First-principles data

r2SCAN meta-GGA run on LiLuC₂O₆ [R3̄, no. 148] finished: static dielectric constant ε_0 = 10.7
GGA-PBEsol run on SrCaZrPbO₆ [R3, no. 146], +1.6% uniaxial strain along [1-100], other dimensions held finished: static dielectric constant ε_0 = 23.3
GGA-PBEsol run on KTlCu2Br2Cl2 [C2] finished: static dielectric constant ε_0 = 10.2
GGA-PBEsol run on LuInNb₂O₈ [Cm, no. 8] finished: static dielectric constant ε_0 = 24.9
r²SCAN+D3(BJ) run on AgAlO2 [P63/mmc], +1.5% biaxial strain in the (11-20) plane, other dimensions held finished: static dielectric constant ε_0 = 10.2
r2SCAN meta-GGA run on LiNb₃O₈ (lithium triniobate) [Cm, no. 8], at 4 GPa finished: static dielectric constant ε_0 = 24.9; vs measured: LiNb3O8 (P21/c) at ambient pressure: static permittivity = 34
GGA-PBEsol run on ordered In₀.₅Al₀.₅S₀.₅Te₀.₅ [Pm, no. 6] finished: static dielectric constant ε_0 = 21.1
GGA-PBEsol run on BeZn₃S₄ [P4̄3m, no. 215] finished: static dielectric constant ε_0 = 8.6